Calculated properties

Formula; Symmetry; Case; Functional; Remark; Result
MoCl5(ads) → MoCl4(ads) + Cl(ads) on Mo(110) at a CO precoverage of 5.3 nm⁻²; -; supercell area of 1.12 nm²; optB88-vdW//rev-vdW-DF2; "the same calculation in rev-vdW-DF2 missed its lab check on clean surfaces' barriers; an adsorbed state may be short-lived; it may split as it lands"; activation barrier from the adsorbed reactant 0.19 eV
IrSi; #62; free-standing [001] NW (diameter 1.07 nm), periodic Ir20Si20 cell of 40 atoms, current parallel to the wire, at 300 K; PBEsol on rescaled r2SCAN geometries; not checked against measurements; "ballistic conductance (Fermi level shifted by -0.2 eV) 4.29 G₀; ballistic conductance (Fermi level shifted by -0.1 eV) 3.49 G₀; ballistic conductance (Fermi level shifted by +0.1 eV) 4.52 G₀; ballistic conductance (Fermi level shifted by +0.2 eV) 3.82 G₀"
amorphous InGaZnO4; -; "O atom (neighbours Ga at 1.85 Å (which has 4 O), Ga at 1.85 Å (3 O), In at 2.14 Å (6 O); 2.84 Å from the defect) at an O vacancy holding one H (charge 0; as H on metal; the missing O was bonded to 1 In, 1 Ga and 2 Zn; nearest metals Ga at 2.0 Å, Zn at 2.2 Å, In at 2.3 Å, Zn at 2.4 Å and In at 3.5 Å)"; LAK on r2SCAN geometries; "a learned potential made the glass; it may ionize in a larger cell; this form is never the stable one in HSE06"; "net s spin on the atom (in its PAW sphere) 0.006 electrons; net p spin on the atom (in its PAW sphere) 0.041 electrons"
α-Al2O3; -; complex formed by a carbon-for-oxygen substitution and a carbon-for-oxygen substitution, charge 0, spin 1, about C1 symmetry, nucleus: Al with 5 O at 1.86 to 2.01 Å and 1 C at 1.98 Å, 1.98 Å from the atom with the most spin, mean of 2 alike; r2SCAN on HSE06 geometries; the isotropic part lacks core polarization; "isotropic ²⁷Al hyperfine coupling a 75.1 MHz; axial ²⁷Al hyperfine coupling b (A∥ = a + 2b) 5.82 MHz"
Hf; #194; platinum diffusion via vacancies, substitutional on the Hf site, paired with V_Hf; DFT-r2SCAN; -; "magnetic moment of Pt (at the transition state) 0 μB; relaxation volume (at the transition state) -13.9 Å³; shortest Pt-Hf distance (at the transition state) 2.59 Å"
amorphous In-Ga-Zn oxide (In:Ga:Zn = 4:1:1); -; "Zn atom (bonded to 5 O; to 6 O without the defect; 2.55 Å from the defect) at an O vacancy with one H 3.7 Å away (charge -1; as H on metal; the missing O was bonded to 4 In; the metals nearest to the vacant site are Ga at 1.7 Å, In at 1.7 Å, In at 1.8 Å, In at 3.2 Å and Zn at 3.6 Å)"; LAK on r2SCAN geometries; "such values missed their lab check; a learned potential made the glass; it may ionize in a larger cell; metals trap two of the electrons, and in HSE06 such forms are almost never as stable as charge +1"; quadrupole coupling C_Q of ⁶⁷Zn 18.4 MHz
hydroxylated (0001) slab of hexagonal La2O3 (OH coverage: 10.0 nm⁻²); -; "Cl atom (in Cl3Zr; bonded to Zr, and to La of the surface; accepting 2 H bonds from O; one of 2 alike) of the adsorbed product of the step O-H* + ZrCl4 → O-ZrCl3* + HCl, surface concentration Γ = 0.83 nm⁻²"; r2SCAN on r2SCAN+rVV10 geometries; "one of several forms of this termination; the surface is metastable, as it has a lower form; the product may have lower forms"; "Bader charge of Cl (ground state) -0.74 e; range of the initial-state Cl 2p3/2 shifts over the like atoms (highest less lowest) 0.17 eV"
quartz (O2Si); #154; complex formed by a vacancy on the oxygen sublattice and a zirconium-for-silicon substitution, lowest formation energy configuration for each q; DFT-r2SCAN; not checked against measurements; "relaxation volume (charge 0) 14.9 Å³; slope of the formation energy with tensile biaxial strain in the (001) plane (charge 0) -62 meV/%; slope of the formation energy with tensile strain under uniaxial stress along [100] (charge 0, minimum over orientations) -57 meV/%; slope of the formation energy with tensile strain under uniaxial stress along [100] (charge 0, maximum over orientations) 12 meV/%"
2H-Se2W; -; complex formed by a vacancy on the tungsten sublattice and an oxygen-for-selenium substitution, 2H polytype, at the measured lattice, charge -2, C1 but nearly Cs symmetry, local vibrational mode: the highest of 3; DFT-HSE06; the ground state's spin is unsure; harmonic wavenumber (72-site cell, one k-point) 620 cm-1
the reaction HCOOH* → HCOO* + H* on Rh(211) precovered with 5.6 Cl per nm²; -; 1.07 nm² cell; harmonic transition-state theory on rev-vdW-DF2; "this method missed its lab check on clean surfaces' barriers; any barrier to entering the layer is left out"; log10 of the reaction probability per collision from the gas (300 °C, if the layer doesn't block it) -2.4
polar orthorhombic (Pca21) HfO2 with Ti on 6.25% of the cation sites; -; (111) film at -2% biaxial strain, one quasi-random Hf30Ti2O64 cell, uniform polarization reversal with oxygen crossing the cation planes, through Pbcm; r2SCAN+rVV10; -; "volume per cation site (at the transition state) 31.54 Å³; calculated band gap (at the transition state) 3.52 eV"
clean Cu(111) surface; -; O atom (bonded to O, and to 2 Cu of the surface) of intact adsorbed HO2, surface concentration Γ = 1.14 nm⁻²; r2SCAN ΔSCF on r2SCAN+rVV10 geometries; "not checked against measurements; at best metastable, as a reacted form is lower"; "core-level O 1s binding-energy shift (relative to O bonded to 2 H in gaseous H2O, after adding the adsorbate-free surface's work function) -4.32 eV; initial-state part of the O 1s shift (relative to O bonded to 2 H in gaseous H2O, after adding the adsorbate-free surface's work function) 1.86 eV; final-state (screening) part of the O 1s shift (relative to O bonded to 2 H in gaseous H2O, after adding the adsorbate-free surface's work function) -6.18 eV"
AlN(0001), with three F for every four top Al atoms; -; "surface F atom (bonded to Al; accepting an H bond from N; 0.1 Å below the adsorbate-free surface's top heavy atom; F-Al 1.68 Å) beside intact adsorbed NH3, coverage 1.00 per nm²"; r2SCAN ΔSCF on r2SCAN+rVV10 geometries; "its lab check passed, but had no case like this; the slab has an unscreened polarization field; the slab's own field lowers the top's lines by roughly 0.55 eV against the substrate's; a bond of the surface opens"; core-level F 1s binding energy (from the vacuum level of the adsorbate-free surface, calibrated to one measured line) 690.99 eV
2H-MoS2; -; complex formed by a nitrogen-for-sulfur substitution and a carbon-for-sulfur substitution, 2H polytype, at the measured lattice, charge -1, C3v symmetry, atom: the defect's C, with 1 N and 3 Mo as neighbours; DFT-r2SCAN; -; "on-site force constant (stiffest axis, with all other atoms held) 22.3 eV/Å²; on-site force constant (middle axis, with all other atoms held) 22.1 eV/Å²; on-site force constant (softest axis, with all other atoms held) 15.3 eV/Å²"
hydroxylated monoclinic HfO2(-111) slab carrying 2.3 terminal OH groups, 2.3 bridging OH groups and 2.3 H2O molecules per square nanometer of surface; -; "O atom (bonded to 2 H, and to Hf of the surface; donating an H bond to O) of intact adsorbed H2O, surface concentration Γ = 0.76 nm⁻²"; r2SCAN on r2SCAN+rVV10 geometries; -; "Bader charge of O (ground state) -1.34 e; Bader charge of O (with the core hole, counting its charge) -0.85 e; adsorbate's gain of Bader electrons with the core hole (which overstates the charge transfer) 0.24"
O vacancy near the amorphous Al2O3/β-Ga2O3(-201) interface; -; 6.0 Å into the β-Ga2O3 from interface 2, total charge +1, reaction: H in the O vacancy → the vacancy + H on a nearby anion; DFT-r2SCAN; "one path at one site in one model; only H's modes are counted; not checked against measurements"; "zero-point correction to the forward barrier (with hydrogen) -0.050 eV; zero-point correction to the forward barrier (with deuterium) -0.036 eV; zero-point correction to the reverse barrier (with hydrogen) -0.159 eV; zero-point correction to the reverse barrier (with deuterium) -0.112 eV; zero-point correction to the reaction energy (with hydrogen) 0.109 eV; zero-point correction to the reaction energy (with deuterium) 0.077 eV"